{"formula": "clean (111) surface of copper", "case": "surface Cu atom (bonded to 9 Cu, and to I of the adsorbate; level with the adsorbate-free surface's top heavy atom; one of 2 alike) beside intact adsorbed EtI, adsorbate coverage of 1.14 per nm²", "xc": "RPBE ΔSCF on r2SCAN+rVV10 geometries", "remark": "its lab check passed, but had no case like this", "Cu 2p3/2 binding energy (referenced to the Fermi level, calibrated to one measured line) [eV]": 932.70, "E_B(Cu 2p3/2) − E_B(substrate Cu 2p3/2) [eV]": -0.11}